| crystal | system | functional | remark | result |
|---|---|---|---|---|
| bare (110) face of InP | surface In atom (bonded to 3 P, and to S of the adsorbate; 0.5 Å below the adsorbate-free surface's top heavy atom) beside intact adsorbed H2S, 0.68 nm⁻² coverage | r2SCAN on r2SCAN+rVV10 geometries | - | ground-state partial charge on In from Bader analysis 0.92 e; q_Bader(In) with the core hole (hole charge included) 1.07 e |
| clean (111) facet of bixbyite-structured In2O3 | surface In atom (bonded to 5 O, and to Cl of the adsorbate; 0.8 Å below the adsorbate-free surface's top heavy atom; one of 2 alike) beside reacted SiCl4 (split into Cl3Si (on O) and Cl (on In)), 0.56 nm⁻² coverage | r2SCAN on r2SCAN+rVV10 geometries | other products may be lower | ground-state partial charge on In from Bader analysis 1.90 e; q_Bader(In) with the core hole (hole charge included) 2.31 e; highest minus lowest initial-state In 3d5/2 core-level shift (CLS) among like atoms 0.24 eV |